amorphous Ta3N5, reaction Ta-N + NH3 → Ta-NH2 + H-N of one molecule with one Ta-N bond, at one 2.04 Å bond picked as typical, with the attacked Ta bonded to 6 N, and the leaving N to 4 Ta at angles of 99°, 112° and 127° to the bond, at the transition state / r²SCAN+rVV10 (remark: a learned potential made the glass; other bonds change too; the attacked bond doesn't fully break) / net Bader charge of the tantalum atom under attack: 2.47 e / q_Bader(leaving N): -1.62 e / q_Bader(N of the molecule): -1.36 e / partial charge (Bader) on the transferred H: 0.41 e